First-principles data

## orthorhombic Mg2OSe (space group Pmmn)
Boltzmann equation in r2SCAN results
ratio of coherence conductivity κc to total lattice thermal conductivity κL at 300 K (BTE with the r2SCAN functional): 4.48 %
max/min LTC anisotropy at 300 K (DFT-r2SCAN + BTE): 1.98
minimum over directions of the lattice thermal conductivity κl at 300 K from r2SCAN Boltzmann transport: 5.61 W/m-K
r2SCAN Boltzmann-equation mean phonon linewidth relative to frequency at 300 K: 2.01 %
κl,avg (300 K, phonon BTE, r2SCAN): 7.72 W/m-K
mean phonon thermal conductivity κph at 300 K and 20 nm grain size calculated with the r2SCAN functional: 4.15 W/m-K